We ran r²SCAN+rVV10//rev-vdW-DF2 on H adsorbed on the Ru(0001) surface with 2.5 preadsorbed EtCp ligands per nm² (slab area 1.59 × 10⁻¹⁴ cm² per cell) (remark: the same calculation in rev-vdW-DF2 missed its lab check on clean surfaces) and found that its formation energy (against H2(g)) is -0.64 eV.